First-principles data

Task: estimate the vdW-DF3-opt2 result for NbCu2 [I4/mmm].
Answer: near-Fermi-level density of states (DOS, window half-width ≈ 0.2 eV) 0.724 states/eV per atom and mean magnitude of the group velocity on the Fermi surface 5.650 10⁵ m/s

Task: estimate the DFT (r2SCAN) result for MgAlSbTe [Cm, monoclinic].
Answer: calculated E$_{gap}$ 1.88 eV

Task: estimate the PET-OMAD-S (machine-learned potential) result for NbSe$_5$ [Cmcm, orthorhombic] (remark: doubtful: it includes the strain energy of another functional's geometry).
Answer: E$_{form}$ -0.47 eV atom⁻¹

Task: estimate the DFT-PBEsol result for a substitutional Mg impurity at the Mn site in MnCu$_2$In [Fm$\bar{3}$m, cubic] (1 in 8).
Answer: near-Fermi-level density of states (DOS, window half-width ≈ 0.4 eV) 0.381 states/eV per atom, spin polarization P close to the Fermi level -19.94 % and maximum local spin moment 3.588 μ_B

Task: estimate the DFT-PBEsol result for a neutral interstitial Kr atom in orthorhombic caesium lead chloride [Pnma, orthorhombic] (40-atom cell, from the pure elements).
Answer: formation energy E$_f$ 0.68 eV

Q: What does PBEsol+DMFT give for Fe6GaGe [P4/mmm]?
A: The largest screened d-shell local moment in the paramagnetic phase is 1.797 μ_B and the maximum equal-time d-shell moment is 2.335 μ_B.

Task: estimate the DFT-PBEsol result for Gd substituting for Ag in AgInTe2 [I-42d] (1 in 8) (remark: doubtful).
Answer: ΔE$_{sub}$ -0.89 eV

Task: estimate the hybrid DFT (HSE06) result for a substitutional K impurity at the Cs site (18-fold site) in Cs$_6$Fe$_2$O$_5$ [Cm, monoclinic] (1 in 12).
Answer: calculated largest energy gap near the Fermi level 2.617 eV, calculated energy gap between occupied and unoccupied states 2.617 eV, net spin magnetic moment per cell 0.000 μ_B and maximum local spin moment 3.399 μ_B

Q: What does DFT-PBEsol give for a neutral Ga vacancy defect in PtGaGe [F$\bar{4}$3m, cubic] (24-atom cell) (remark: doubtful)?
A: The near-Fermi-level density of states (DOS, window half-width ≈ 0.4 eV) is 0.395 states/eV per atom.

Q: What does DFT (r2SCAN) give for Y$_2$PtSi [P2$_1$/m, monoclinic]?
A: The near-Fermi-level density of states (DOS, window half-width ≈ 0.2 eV) is 0.310 states/eV per atom.

Q: What does DFT (r2SCAN) give for the (100) facet of La$_2$Rh$_2$Pd [P4/mbm, tetragonal] (3.7 Å film)?
A: The near-Fermi-level density of states (DOS, window half-width ≈ 0.2 eV) is 0.504 states/eV per atom.

Task: estimate the DFT (r2SCAN) result for the (11$\bar{2}$0) facet of SrMgZn [P$\bar{6}$m2, hexagonal] (4.8 Å film).
Answer: surface energy per unit area 0.61 J/m²

Task: estimate the HSE12s result for the (10$\bar{1}$0) facet of BaPt$_3$ [R$\bar{3}$m, rhombohedral] (3.9 Å film) (remark: doubtful: it includes the strain energy of another functional's geometry).
Answer: surface energy per unit area 1.20 J/m²

Task: estimate the hybrid DFT (HSE06) result for a neutral Nb vacancy defect in NbWCr$_2$ [P4/mmm, tetragonal] (32-atom cell).
Answer: near-Fermi-level density of states (DOS, window half-width ≈ 0.4 eV) 0.540 states/eV per atom

Q: What does r2SCAN+SOC give for the (10-10) surface of Ag5Al [P-3m1] (10.0 Å film) (remark: doubtful: it includes the strain energy of another functional's geometry)?
A: The surface energy per unit area is 1.00 J/m².

Task: estimate the hybrid DFT (HSE06) result for PdNi$_5$ [P$\bar{3}$m1, trigonal] (remark: doubtful: it includes the strain energy of another functional's geometry).
Answer: E$_{form}$ -0.10 eV atom⁻¹

Task: estimate the optB88-vdW result for kotulskite (palladium monotelluride) [P6$_3$/mmc, hexagonal].
Answer: near-Fermi-level density of states (DOS, window half-width ≈ 0.4 eV) 0.539 states/eV per atom

Q: What does DFT-PBEsol give for PbGe$_3$Sn$_8$S$_8$Te$_2$Se$_2$ [Cm, monoclinic] (remark: doubtful: the cell and its end members may not have kept one structure)?
A: The mixing enthalpy with respect to Cm Pb$_2$Sn$_4$S$_4$TeSe and Cm Ge$_2$Sn$_4$S$_4$TeSe is -0.577 meV per atom.

Task: estimate the hybrid DFT (HSE06) result for the (100) facet of Rb$_2$MgCl$_2$I$_2$ [I4/mmm, tetragonal] (10.2 Å film).
Answer: calculated minimum direct band gap 4.270 eV

Q: What does BEEF-vdW give for ZrCu$_4$Al$_8$ [Immm, orthorhombic]?
A: The near-Fermi-level density of states (DOS, window half-width ≈ 0.4 eV) is 0.341 states/eV per atom.

Task: estimate the r2SCAN+rVV10 result for the (010) facet of Sc$_3$InGaN$_5$ [Imm2, orthorhombic] (9.0 Å film).
Answer: ionisation energy 4.21 eV

Q: What does hybrid DFT (HSE06) give for Zn substituting for Cu in chalcopyrite CuAlSe2 [I-42d] (1 in 10)?
A: The calculated largest energy gap near the Fermi level is 2.061 eV and the calculated energy gap between occupied and unoccupied states is 0.000 eV.
When undoped CuAlSe2 (I-42d) is measured, the band gap is 2.67 eV (direct).

Task: estimate the PET-OMat-S (machine-learned potential) result for In$_3$AsS$_3$ [Cm, monoclinic] (remark: without LO-TO splitting).
Answer: highest Γ-point phonon frequency 323 cm^-1

Task: estimate the hybrid DFT (HSE06) result for a substitutional S impurity at the Se site (6-fold site) in CsCuZrSe$_3$ [Cmcm, orthorhombic] (1 in 18) (remark: doubtful: it includes the strain energy of another functional's geometry).
Answer: ΔE$_{sub}$ -0.23 eV

Q: What does DFT (r2SCAN) give for a slab model of the (001) surface of ZrIr$_2$Si (about 10 Å thick (on the ordered crystal's own axes))?
A: The near-Fermi-level density of states (DOS, window half-width ≈ 0.2 eV) is 0.596 states/eV per atom.

Q: What does HISS+SOC give for the (11$\bar{2}$0) facet of ordered AlAs$_{0.6}$Sb$_{0.4}$ [R3m, rhombohedral] (6.2 Å film)?
A: The ionisation energy is 5.73 eV.

Q: What does DFT-PBEsol give for CsCl-type ScAu?
A: The calculated E$_{gap}$ is 0.00 eV.
When it is measured, the band gap is 0 eV (CsCl type, a metal, no gap).

Q: What does PBEsol+DMFT give for the (110) facet of Co$_4$Zn [I4/m, tetragonal] (7.8 Å film)?
A: The calculated E$_{gap}$ is 0.00 eV.

Task: estimate the SOGGA11 result for neutral Se on the S site (site 5 of 5) in HfSn$_3$S$_5$Se$_3$ [Pm, monoclinic] (36-atom cell).
Answer: calculated largest energy gap near the Fermi level 0.624 eV and calculated energy gap between occupied and unoccupied states 0.624 eV

Q: What does HISS give for TeAsCl [P63mc]?
A: The calculated minimum direct band gap is 1.938 eV and the m$_h$* (harmonic average over directions) is 0.733 m_e.

Q: What does HSEsol give for the (101) surface of YMn2Ga4 [I4/mmm] (12.1 Å film)?
A: The calculated E$_{gap}$ is 0.00 eV.

Task: estimate the hybrid DFT (HSE06) result for Cd$_6$SeTe$_5$ [R3, rhombohedral].
Answer: calculated largest energy gap near the Fermi level 1.440 eV and calculated energy gap between occupied and unoccupied states 1.440 eV